r²SCAN+rVV10 gives C11H9BrN2O2 (P-1, triclinic) a nearest neighbours (C–Br) of 1.91 Å. DFT-r2SCAN predicts that ZrCo4P2 (P42/mnm, tetragonal) has a nearest neighbours (Co–P) of 2.22 Å and a nearest neighbours (Zr–P) of 2.71 Å.